Computed values

CaPb3Se4 (Pm-3m)
functional: r²SCAN
remark: doubtful: it includes the strain energy of another functional's geometry
mixing energy relative to CaSe and PbSe in the Fm-3m structure: 7.038 meV per atom

Ca3PbSe4 (Pm-3m)
functional: GGA-PBEsol
remark: doubtful
mixing energy relative to CaSe and PbSe in the Fm-3m structure: 6.846 meV per atom